Calculated properties

Compound & Space group & Functional & Net moment [μB/atom] \\
\hline
cubic TiNbCo₄ & F4̄3m & DFT-r2SCAN & 0.89 \\